Simulation summary

| crystal | symmetry | method | reflectance (450 nm) [%] | reflectance (550 nm) [%] | reflectance (633 nm) [%] | reflectance (650 nm) [%] |
|---|---|---|---|---|---|---|
| Zn7Ga4Al | No. 164 | r2SCAN | 86 | 83 | 86 | 86 |